First-principles data

bismuth disulfide (BiS2) (C2/m)
functional: HSE06, on rev-vdW-DF2's cells
change in the HSE06 energy gap upon 1% in-plane stretching: 32 meV